DFT results

B3LYP-D4/C-PCM with no outer waters run on aqueous [Ge(H3SiO4)2(OH)3]⁻, trigonal bipyramidal, singlet, ligand bound by 2 O, protonated at O ×6; ligand, in any protonation state: silicate finished: highest harmonic wavenumber = 3815 cm-1
B3LYP-D4/C-PCM with no outer waters run on [Ni(NH₃)₆]³⁺ in aqueous solution, octahedral, doublet finished: highest harmonic wavenumber = 3565 cm-1
B3LYP-D4/C-PCM with no outer waters run on aqueous [Ir(C6H5N3)(OH)(H2O)4]²⁺, octahedral, singlet, ligand bound by 1 ring N, protonated at ring N; ligand, in any protonation state: benzotriazole finished: highest harmonic wavenumber = 3786 cm-1
B3LYP-D4/C-PCM with no outer waters run on aqueous [Ru(NH3)4(H2O)2]⁴⁺, octahedral, triplet finished: highest harmonic wavenumber = 3743 cm-1
B3LYP-D4/C-PCM with no outer waters run on [Si(C₃H₂O₄)₂(OH)₂]²⁻ dianion in the aqueous phase, octahedral, singlet, ligand bound by 4 carboxyl O; ligand, in any protonation state: malonate finished: highest harmonic wavenumber = 3838 cm-1
B3LYP-D4/C-PCM with no outer waters run on [VF₂(OH)₂(H₂O)₂]- (solvent: water), distorted octahedral, triplet finished: highest harmonic wavenumber = 3834 cm-1